Calculated properties

At the PBEsol level, the (110) surface of tetragonal Hf₂FeCu (space group P4/mmm) (8.8 Å thick) shows a surface energy of 1.88 J/m2.
According to HSE06, the (100) surface of RhPt5 (space group Cmmm) (9.7 Å film) (remark: doubtful: it includes the strain energy of another functional's geometry) has a surface energy of 2.11 J/m2.